Calculated properties

Compound  Case  Method  Remark  Result
the aqueous oxidation of the Ge-Ge bond of GeF3-GeH3 (a cluster model of germanium) by HO2⁻  3 further explicit waters, etchant at 1 mol/L, multistep oxidation  PBE0-D3(BJ)/SMD//B3LYP-D4  this method missed its lab check; the vibrations don't confirm a saddle  Gibbs energy of the fifth transition state relative to the separated reactants (Ge-O forms and Ge-O breaks, 25 °C) 31.2 kJ/mol
aqueous Si-O scission with F⁻ as the etching species (Si(OH)F2-OSiH3 cluster for SiO2)  associative pathway, 6 additional explicit waters, etchant concentration 1 mol/L  ωB97M-V/SMD//B3LYP-D4  this method missed its lab check  relative Gibbs energy of transition state 5 (Si–O scission, 25 °C, separated reactants = 0) 19.4 kJ/mol; product-complex free energy at 25 °C, referenced to the free reactants -15.1 kJ/mol
aqueous cleavage of the Si-N bond of Si(SiH3)(NH2)2-NHSiH3 (a cluster model of silicon-rich nitride) by HF  associative pathway, 3 additional explicit waters, etchant concentration 1 mol/L  ωB97M-V/C-PCM//B3LYP-D4  this method missed its lab check  free energy ΔG at 25 °C of transition state 5 (transfer of hydrogen) relative to the free reactants -0.7 kJ/mol; G_rel of the 5th intermediate (adduct, T = 25 °C, referenced to separated reactants) -10.3 kJ/mol; product-complex free energy at 25 °C, referenced to the free reactants -66.5 kJ/mol
aqueous Si(OSiH3)2(OH)-OH + HF + H3O⁺ reaction (Si–O cleavage, SiO2 cluster model)  microsolvated by 3 additional H2O, c(preassociated etchant) = 1 mol/L, associative path  r2SCAN-D4/SMD//B3LYP-D4  this method missed its lab check  relative Gibbs energy of transition state 5 (Si–O scission, 25 °C, separated reactants = 0) 35.3 kJ/mol; product-complex free energy at 25 °C, referenced to the free reactants 0.9 kJ/mol
H2NCH2CH2NH2-assisted aqueous reaction Si(NH2)3-NHSiH3 + H2O (Si–N cleavage, silicon nitride cluster model)  associative pathway, 3 additional explicit waters, etchant concentration 1 mol/L  r2SCAN-D4/SMD//B3LYP-D4  this method missed its lab check; in ωB97M-V/SMD it lies below a neighboring minimum, so is no barrier from that side  free energy ΔG at 25 °C of transition state 5 (transfer of hydrogen) relative to the free reactants 27.8 kJ/mol
wet-etch step in which aqueous H2PO4⁻ breaks the Si-O bond of the SiO2 cluster model Si(OSiH3)F2-OSiH3  associative pathway, 3 additional explicit waters, etchant concentration 1 mol/L  PBE0-D3(BJ)/SMD//B3LYP-D4  this method missed its lab check  relative Gibbs energy of transition state 5 (Si–O scission, 25 °C, separated reactants = 0) 46.5 kJ/mol; product-complex free energy at 25 °C, referenced to the free reactants 19.4 kJ/mol
the aqueous cleavage of the Si-O bond of SiF3-OAs(OH)2 (a cluster model of arsenic-doped oxide) by HF  3 further explicit waters, etchant at 1 mol/L, associative path  r2SCAN-D4/SMD//B3LYP-D4  this method missed its lab check  relative Gibbs energy of transition state 5 (Si–O scission, 25 °C, separated reactants = 0) 7.2 kJ/mol; product-complex free energy at 25 °C, referenced to the free reactants -19.4 kJ/mol
the aqueous cleavage of the Si-N bond of SiF3-N(SiH3)2 (a cluster model of silicon nitride) by water (helped by H2PO4⁻)  3 further explicit waters, etchant at 1 mol/L, associative path  LC-ωPBE-D3(BJ)/SMD//B3LYP-D4  this method missed its lab check; in ωB97M-V/SMD it lies below a neighboring minimum, so is no barrier from that side  Gibbs energy of the fifth transition state relative to the separated reactants (Si-N breaks and H transfer, 25 °C) 4.2 kJ/mol